With DFT (r2SCAN), we obtain for orthorhombic Co₂ScCP (space group Cmcm, no. 63) an electron occupation of the 3d subshell per scandium atom of 1.9, an electron occupation of the 3d subshell per cobalt atom of 7.9, an occupied Co 3d band center relative to the Fermi level of -2.76 eV, an electron occupation of the 2p subshell per carbon atom of 3.3, an occupied C 2p band center relative to the Fermi level of -4.55 eV and an electron occupation of the 3p subshell per phosphorus atom of 3.7.
With DFT (r2SCAN), we obtain for triclinic RhGeF₆ (space group P1̄, no. 2) an electron occupation of the 4d subshell per rhodium atom of 7.4, an occupied Rh 4d band centre relative to the VBM of -0.83 eV, an electron occupation of the 4s subshell per germanium atom of 0.5, an occupied Ge 4s band centre relative to the VBM of -10.07 eV, an electron occupation of the 4p subshell per germanium atom of 0.7 and an occupied Ge 4p band centre relative to the VBM of -7.27 eV.
Calculations on monoclinic InCu₂Mg₈ (space group C2/m, no. 12) with DFT (r2SCAN) yield an electron occupation of the 3d subshell per copper atom of 9.9, an occupied Cu 3d band center relative to the Fermi level of -3.43 eV, an electron occupation of the 5s subshell per indium atom of 1.7, an occupied In 5s band center relative to the Fermi level of -5.69 eV, an electron occupation of the 5p subshell per indium atom of 3.7 and an occupied In 5p band center relative to the Fermi level of -2.44 eV.
Calculations on YAuGa (space group P63/mmc) with DFT (r2SCAN) yield an electron occupation of the 4d subshell per yttrium atom of 2.0, an occupied Y 4d band center relative to the Fermi level of -2.73 eV, an electron occupation of the 5d subshell per gold atom of 9.5, an occupied Au 5d band center relative to the Fermi level of -5.25 eV, an electron occupation of the 4s subshell per gallium atom of 1.3 and an occupied Ga 4s band center relative to the Fermi level of -6.77 eV.
Calculations on CaGa2(SeO3)4 (space group P-1) with DFT (r2SCAN) yield an electron occupation of the 2p subshell per oxygen atom of 4.9 and an occupied O 2p band centre relative to the VBM of -2.70 eV.
Calculations on monoclinic CdPbI₄ (space group C2/m, no. 12) with r2SCAN+rVV10 yield an electron occupation of the 6s subshell per lead atom of 2.0, an occupied Pb 6s band centre relative to the VBM of -6.93 eV, an electron occupation of the 6p subshell per lead atom of 1.6, an electron occupation of the 4d subshell per cadmium atom of 10, an occupied Cd 4d band centre relative to the VBM of -8.11 eV and an electron occupation of the 5p subshell per iodine atom of 5.4.
Calculations on monoclinic ThCu₂Rb₂S₄ (space group C2/m, no. 12) with DFT (r2SCAN) yield an electron occupation of the 4p subshell per rubidium atom of 6.0, an occupied Rb 4p band centre relative to the VBM of -11.65 eV, an electron occupation of the 3d subshell per copper atom of 9.7, an occupied Cu 3d band centre relative to the VBM of -1.87 eV, an electron occupation of the 6d subshell per thorium atom of 2.4 and an electron occupation of the 5f subshell per thorium atom of 0.7.
Calculations on tetragonal PtPdRhFe (space group I4̄m2, no. 119) with DFT (r2SCAN) yield an electron occupation of the 3d subshell per iron atom of 6.4, an occupied Fe 3d band center relative to the Fermi level of -3.72 eV, an electron occupation of the 4d subshell per rhodium atom of 8.3, an occupied Rh 4d band center relative to the Fermi level of -2.68 eV, an electron occupation of the 4d subshell per palladium atom of 9.2 and an occupied Pd 4d band center relative to the Fermi level of -3.45 eV.
Calculations on tetragonal BiPtMg₂ (space group P4/mmm, no. 123) with DFT (r2SCAN) yield an electron occupation of the 5d subshell per platinum atom of 9.5, an occupied Pt 5d band center relative to the Fermi level of -3.37 eV, an electron occupation of the 6s subshell per bismuth atom of 1.9, an occupied Bi 6s band center relative to the Fermi level of -11.07 eV, an electron occupation of the 6p subshell per bismuth atom of 3.8 and an occupied Bi 6p band center relative to the Fermi level of -3.10 eV.
With DFT (r2SCAN), we obtain for tetragonal SnIr₅Mg₂B₂ (space group P4/mbm, no. 127) an electron occupation of the 2p subshell per boron atom of 2.6 and an occupied B 2p band center relative to the Fermi level of -5.48 eV.
With DFT (r2SCAN), we obtain for monoclinic CuC₂N₈·H₂O (space group C2/c, no. 15) an electron occupation of the 2p subshell per nitrogen atom of 3.2, an occupied N 2p band centre relative to the VBM of -4.43 eV, an electron occupation of the 1s subshell per hydrogen atom of 0.3 and an occupied H 1s band centre relative to the VBM of -7.28 eV.
Calculations on K2CuGa3Se6 (space group C2/c) with r2SCAN+rVV10 yield an electron occupation of the 3p subshell per potassium atom of 6.0, an occupied K 3p band centre relative to the VBM of -13.94 eV, an electron occupation of the 3d subshell per copper atom of 9.8, an occupied Cu 3d band centre relative to the VBM of -1.19 eV, an electron occupation of the 4s subshell per gallium atom of 1.0 and an occupied Ga 4s band centre relative to the VBM of -7.41 eV.
Calculations on Nb4GeC2 (space group Cmcm) with DFT (r2SCAN) yield an electron occupation of the 4d subshell per niobium atom of 4.1, an occupied Nb 4d band center relative to the Fermi level of -3.33 eV, an electron occupation of the 4s subshell per germanium atom of 1.2, an occupied Ge 4s band center relative to the Fermi level of -9.96 eV, an electron occupation of the 4p subshell per germanium atom of 2.9 and an occupied Ge 4p band center relative to the Fermi level of -3.88 eV.
With DFT (r2SCAN), we obtain for ScIr2Sn2 (space group Pmmn) an electron occupation of the 3d subshell per scandium atom of 1.8, an occupied Sc 3d band center relative to the Fermi level of -2.64 eV, an electron occupation of the 5d subshell per iridium atom of 8.2, an occupied Ir 5d band center relative to the Fermi level of -2.93 eV, an electron occupation of the 5s subshell per tin atom of 1.4 and an occupied Sn 5s band center relative to the Fermi level of -8.13 eV.
Calculations on monoclinic C₁₅H₁₄ClN₅O₄ (space group C2/c, no. 15) with r2SCAN+rVV10 yield an electron occupation of the 2p subshell per carbon atom of 2.7, an occupied C 2p band centre relative to the VBM of -5.44 eV, an electron occupation of the 1s subshell per hydrogen atom of 0.6, an occupied H 1s band centre relative to the VBM of -6.64 eV, an electron occupation of the 2p subshell per oxygen atom of 4.7 and an occupied O 2p band centre relative to the VBM of -4.21 eV.
Calculations on CaCuO2 (space group P21/m) with r2SCAN+U yield an electron occupation of the 3d subshell per copper atom of 9.2, an occupied Cu 3d band centre relative to the VBM of -3.37 eV, an electron occupation of the 2p subshell per oxygen atom of 5.3 and an occupied O 2p band centre relative to the VBM of -1.96 eV.
With DFT (r2SCAN), we obtain for tetragonal InZnMg₆ (space group P4/mmm, no. 123) an electron occupation of the 3d subshell per zinc atom of 10, an occupied Zn 3d band center relative to the Fermi level of -7.39 eV, an electron occupation of the 5s subshell per indium atom of 1.7, an occupied In 5s band center relative to the Fermi level of -5.62 eV, an electron occupation of the 5p subshell per indium atom of 3.6 and an occupied In 5p band center relative to the Fermi level of -2.53 eV.
Calculations on rhombohedral Al₂Au₄AgMn (space group R3̄m, no. 166) with DFT (r2SCAN) yield an electron occupation of the 3d subshell per manganese atom of 5.6, an occupied Mn 3d band center relative to the Fermi level of -3.36 eV, an electron occupation of the 4d subshell per silver atom of 9.8, an occupied Ag 4d band center relative to the Fermi level of -5.02 eV, an electron occupation of the 5d subshell per gold atom of 9.7 and an occupied Au 5d band center relative to the Fermi level of -5.35 eV.
Calculations on Hf4GaC2Se (space group P-6m2) with DFT (r2SCAN) yield an electron occupation of the 5d subshell per hafnium atom of 2.9, an occupied Hf 5d band center relative to the Fermi level of -3.36 eV, an electron occupation of the 4s subshell per gallium atom of 1.2, an occupied Ga 4s band center relative to the Fermi level of -5.95 eV, an electron occupation of the 4p subshell per gallium atom of 2.2 and an occupied Ga 4p band center relative to the Fermi level of -2.15 eV.
With DFT (r2SCAN), we obtain for monoclinic HoDyO₂Te (space group P2₁/m, no. 11) an electron occupation of the 5d subshell per dysprosium atom of 1.4, an occupied Dy 5d band centre relative to the VBM of -4.13 eV, an electron occupation of the 5d subshell per holmium atom of 1.4, an occupied Ho 5d band centre relative to the VBM of -4.08 eV, an electron occupation of the 2p subshell per oxygen atom of 4.9 and an occupied O 2p band centre relative to the VBM of -4.20 eV.
Calculations on cubic ZnIrRhV (space group F4̄3m, no. 216) with DFT (r2SCAN) yield an electron occupation of the 3d subshell per zinc atom of 10 and an occupied Zn 3d band center relative to the Fermi level of -7.60 eV.
With DFT (r2SCAN), we obtain for triclinic Zn₂Pd₁₃ (space group P1̄, no. 2) an electron occupation of the 4d subshell per palladium atom of 9.3, an occupied Pd 4d band center relative to the Fermi level of -2.52 eV, an electron occupation of the 3d subshell per zinc atom of 10 and an occupied Zn 3d band center relative to the Fermi level of -6.93 eV.
Calculations on cubic PtCeRa₂O₆ (space group Fm3̄m, no. 225) with DFT (r2SCAN) yield an electron occupation of the 5d subshell per cerium atom of 1.7, an occupied Ce 5d band centre relative to the VBM of -3.51 eV, an electron occupation of the 4f subshell per cerium atom of 1.0, an occupied Ce 4f band centre relative to the VBM of -1.91 eV, an electron occupation of the 5d subshell per platinum atom of 7.6 and an occupied Pt 5d band centre relative to the VBM of -3.55 eV.
Calculations on monoclinic C₁₃H₁₃BrN₂O₅ (space group P2₁, no. 4) with r2SCAN+rVV10 yield an electron occupation of the 2p subshell per carbon atom of 2.6, an occupied C 2p band centre relative to the VBM of -5.36 eV, an electron occupation of the 1s subshell per hydrogen atom of 0.6, an occupied H 1s band centre relative to the VBM of -6.01 eV, an electron occupation of the 2p subshell per oxygen atom of 4.3 and an occupied O 2p band centre relative to the VBM of -4.45 eV.
With DFT (r2SCAN), we obtain for Mo2CrIr5 (space group Amm2) an electron occupation of the 4d subshell per molybdenum atom of 5.2, an occupied Mo 4d band center relative to the Fermi level of -3.22 eV, an electron occupation of the 3d subshell per chromium atom of 5.0, an occupied Cr 3d band center relative to the Fermi level of -2.39 eV, an electron occupation of the 5d subshell per iridium atom of 7.8 and an occupied Ir 5d band center relative to the Fermi level of -3.83 eV.
Calculations on hexagonal IrMgAs (space group P6̄2m, no. 189) with DFT (r2SCAN) yield an electron occupation of the 5d subshell per iridium atom of 8.2, an occupied Ir 5d band center relative to the Fermi level of -3.27 eV, an electron occupation of the 4s subshell per arsenic atom of 1.7, an occupied As 4s band center relative to the Fermi level of -12.63 eV, an electron occupation of the 4p subshell per arsenic atom of 4.1 and an occupied As 4p band center relative to the Fermi level of -4.88 eV.
With DFT (r2SCAN), we obtain for rhombohedral InGd₃O₆ (space group R3̄, no. 148) an electron occupation of the 5p subshell per indium atom of 0.7, an occupied In 5p band centre relative to the VBM of -2.76 eV, an electron occupation of the 2p subshell per oxygen atom of 4.9 and an occupied O 2p band centre relative to the VBM of -1.54 eV.
Calculations on triclinic Cr₆O₁₁ (space group P1̄, no. 2) with r2SCAN+U yield an electron occupation of the 3d subshell per chromium atom of 4.0, an occupied Cr 3d band center relative to the Fermi level of -3.34 eV, an electron occupation of the 2p subshell per oxygen atom of 4.9 and an occupied O 2p band center relative to the Fermi level of -4.12 eV.
Calculations on hexagonal GaNi₃Nb₂ (space group P6₃/mmc, no. 194) with DFT (r2SCAN) yield an electron occupation of the 4p subshell per gallium atom of 2.6 and an occupied Ga 4p band center relative to the Fermi level of -3.58 eV.
With DFT (r2SCAN), we obtain for Zr2CrIn (space group P4/mmm) an electron occupation of the 4d subshell per zirconium atom of 3.1, an occupied Zr 4d band center relative to the Fermi level of -1.82 eV, an electron occupation of the 3d subshell per chromium atom of 5.1, an occupied Cr 3d band center relative to the Fermi level of -1.56 eV, an electron occupation of the 5s subshell per indium atom of 1.1 and an occupied In 5s band center relative to the Fermi level of -6.20 eV.
Calculations on cubic Pd₃Sb₂S₂ (space group I2₁3, no. 199) with DFT (r2SCAN) yield an electron occupation of the 4d subshell per palladium atom of 9.1, an occupied Pd 4d band center relative to the Fermi level of -3.68 eV, an electron occupation of the 5s subshell per antimony atom of 1.8, an occupied Sb 5s band center relative to the Fermi level of -9.36 eV, an electron occupation of the 5p subshell per antimony atom of 3.0 and an occupied Sb 5p band center relative to the Fermi level of -3.57 eV.
Calculations on rhombohedral AgMg₁₆Sr₂ (space group R3m, no. 160) with DFT (r2SCAN) yield an electron occupation of the 4d subshell per silver atom of 9.9 and an occupied Ag 4d band center relative to the Fermi level of -4.82 eV.